1. Sc5Bi4Te (space group I4/m): optB88-vdW density of states within about 0.4 eV of the Fermi level 0.404 states/eV per atom
2. monoclinic ZnPt₂Si₂ (space group C2/m), (110) surface plane, 12.4 Å film: r2SCAN (remark: doubtful: it includes the strain energy of another functional's geometry) surface energy 1.35 J/m2
3. SrRuNiSi2 (space group I-4m2), (100) surface, 6.0 Å film: HISS+SOC density of states within about 0.2 eV of the Fermi level 0.315 states/eV per atom
4. monoclinic In₆NiRh₅ (space group P2/m): HSE06 (remark: doubtful: it includes the strain energy of another functional's geometry) formation energy -0.57 eV/atom